ZnSc4Ga2GeS12 [No. 4]
functional: r2SCAN
bulk elastic modulus: 36 GPa

Be2SnSiAs4 [No. 4]
functional: r2SCAN
atomic volume: 20.6 Å³ per atom

HgAlSiAs3 [No. 21], H_{i} defect
functional: the study of a defect (r2SCAN+rVV10, against HSE06's band edges)
E_f(defect) at EF = (EV + EC)/2 for the most favorable chemical potentials: 1.48 eV

ThMnNi4 [F-43m], (111) surface
functional: r2SCAN
remark: on the second side of (111), next to Mn, Ni and Th
r2SCAN activation energy for dissociation of adsorbed N2: 1.27 eV
E_ads(dissociated N2, adjacent fragments, r2SCAN): -2.08 eV